Fm-3m Pt(100) on Pm-3m CsHgF3(100) / r2SCAN+rVV10 (remark: this method failed a lab check: work of separation) / work of separation: 1.46 J/m²